Computed values

Ca4H3F5 in P-43m by DFT-r2SCAN → hole effective mass (harmonic mean over directions) 2.185 m_e, Voigt–Reuss–Hill shear modulus 40.67 GPa, polycrystalline Young's modulus (Hill) 102.6 GPa, largest normal-mode wavenumber at the simulation cell's Brillouin-zone center 993.7 cm^-1, alloy formation enthalpy from the Fm-3m parent compounds CaF2 and CaH2 7.030 meV per atom, VRH Poisson's ratio 0.262
HfCuSn in F-43m by optB88-vdW → average DOS within approximately ±0.2 eV of the Fermi level 0.519 states/eV per atom, mean Fermi velocity ⟨v_F⟩ 5.475 10⁵ m/s
LaNi2P2 in I4/mmm by DFT (LDA) → average DOS within approximately ±0.2 eV of the Fermi level 0.360 states/eV per atom
NbV2Fe3Ir3Ni3 in P-1 by DFT-r2SCAN (remark: doubtful) → formation energy per atom -0.3 eV atom⁻¹
In3Al2As5 in I-4m2 by PBEsol+D3 → theoretical minimum vertical band gap 0.405 eV
InAl3Se4 in P63mc, at 1.5 GPa by r²SCAN+D3(BJ) → lowest q = 0 optical phonon frequency ν_opt (minus sign if imaginary) 15.90 cm^-1
C54 TiSi2, under uniaxial strain of -1.2% in the [100] direction by DFT-PBEsol → lowest q = 0 optical phonon frequency ν_opt (minus sign if imaginary) 194.6 cm^-1
CaMgPH in P4/nmm by LDA+SOC → m_e* 0.39 m_e
MoNiGe in P-6m2 by DFT (LDA) → average DOS within approximately ±0.2 eV of the Fermi level 1.067 states/eV per atom, mean Fermi velocity ⟨v_F⟩ 2.464 10⁵ m/s
Ba2STe in P4/mmm by PET-MAD-S 1.6 (machine-learned potential) → volume per atom 38 Å³ per atom
Al4AsP3 in Pmm2 by LMBJ → theoretical minimum vertical band gap 2.179 eV
WV2B6 in P6/mmm by rev-vdW-DF2 → theoretical band gap 0.0 eV
BaMo2O4 in Imma by DFT-PBEsol → volume per atom 14 Å³ per atom
Zr2N in I41/amd by LAK → volume per atom 17 Å³ per atom
IrPdCuGa in F-43m by optPBE-vdW → volume per atom 14 Å³ per atom
InGa4AlP6 in P3m1 by DFT-HSE06 → theoretical minimum vertical band gap 1.813 eV
Ni5InTe in P4/mmm by MACE-MPA-0 (machine-learned potential) → volume per atom 14 Å³ per atom
LiCaZrAu in F-43m by SCAN+rVV10 → formation energy per atom -0.3 eV atom⁻¹
ScAsSe3 in P21/m by optB88-vdW → theoretical minimum vertical band gap 0.791 eV
LiTlS in P3m1 by G0W0+BSE → refractive index at 589 nm including excitonic effects 2.826
Ti2NiPd2 in Cm by EAM (force field) → volume per atom 15 Å³ per atom
ZnFeSb in P4/nmm by DFT-r2SCAN (remark: doubtful: two programs disagree under PBEsol) → average DOS within approximately ±0.2 eV of the Fermi level 0.598 states/eV per atom
RhPt2Sn in P4/mmm by DFT-PBEsol → compression modulus 233 GPa
Ca2SCl2 in P-3m1 by DFT (LDA) → C33 30.88 GPa, C44 13.78 GPa, VRH Poisson's ratio 0.266